| crystal | case | method | remark | result |
|---|---|---|---|---|
| α-cristobalite SiO2(101) with 4.9 single silanols per nm² | band of the Si-O stretch of OH bonded to Si (mixed with the motion of the slab's own bonds; bend of OH bonded to Si; one mode per cell) at the reacting site before the step O-HfCl3* + N2H4 → O-HfCl2(NHNH2)* + HCl (earlier: HfCl4 binds at O-H and loses Cl as HCl), 1.6 nm² cell | r2SCAN+rVV10 | - | average length of the stretching bonds 1.619 angstrom; longitudinal Cartesian force constant between the bonded atoms 27.7 eV/Å²; portion of the band attributable to the stated motion 47 % |
| H-passivated Si(110) surface with one H bonded to each top-layer Si | band of the antisymmetric C-H stretch of CH3 bonded to Si (6 modes per cell) at the reacting site after the step Si-H* + SiMe3(NMe2) → Si-SiMe3* + HNMe2, cell covering 1.3 square nanometres | rev-vdW-DF2 | the product may have lower forms | average length of the stretching bonds 1.102 angstrom |
| β-Si3N4(0001) with 6.0 NH2 and 6.0 NH per nm² | band of the Si-N stretch of NH2 bonded to Hf and Si (mixed with the motion of the slab's own bonds; one mode per cell) at the reacting site after the step N-H* + Hf(NMe2)4 → N-Hf(NMe2)3* + HNMe2, 1.5 nm² cell | PBEsol | the product may have lower forms | average length of the stretching bonds 1.766 angstrom |